{"compound": "In3BN2P2", "space_group": "#115", "method": "HSE06", "remark": "without LO-TO splitting", "highest Γ-point phonon frequency [1/cm]": 665}
{"compound": "TaCrC", "space_group": "P3m1", "method": "MACE-MPA-0 (machine-learned potential)", "average volume per atom [A^3/atom]": 12}
{"compound": "MgMnP", "space_group": "#129", "method": "r2SCAN", "lowest Γ-point phonon frequency excluding acoustic modes (imaginary reported as negative) [1/cm]": 192.1}
{"compound": "CuGaSn2O6", "space_group": "#146", "method": "PBEsol", "GH [GPa]": 58.49, "Young's modulus (Voigt–Reuss–Hill average) [GPa]": 156.1, "C11 [GPa]": 294.5, "C12 [GPa]": 149.3, "C13 [GPa]": 92.38, "C33 [GPa]": 202.6}
{"compound": "ZrSiGe2O8", "space_group": "Immm", "system": "at 5 GPa", "method": "PBEsol", "remark": "without LO-TO splitting", "highest Γ-point phonon frequency [1/cm]": 891}
{"compound": "I8Br3Cl", "space_group": "#1", "method": "rVV10", "average volume per atom [A^3/atom]": 39}
{"compound": "Ca4AsSeSCl", "space_group": "I-4m2", "system": "-1% uniaxial strain along [100]", "method": "r2SCAN", "low-frequency dielectric constant": 12}
{"compound": "K2GaBC2", "space_group": "#12", "method": "AM05", "near-Fermi-level density of states (DOS, window half-width ≈ 0.4 eV) [states/eV per atom]": 0.164}
{"compound": "ScNi2In", "space_group": "#225", "method": "PBEsol", "λe-ph": 0.315, "electron mean free path λ (300 K) [nm]": 7.019}
{"compound": "Sc2NaCuO4", "space_group": "R-3m", "system": "1 + 1 superlattice", "method": "vdW-DF-cx", "average volume per atom [A^3/atom]": 13}
{"compound": "CdAl4P4Te", "space_group": "R3m", "method": "MACE-MPA-0 (machine-learned potential)", "average volume per atom [A^3/atom]": 23}
{"compound": "Mg2Rh", "space_group": "C2/c", "method": "HISS", "average volume per atom [A^3/atom]": 16}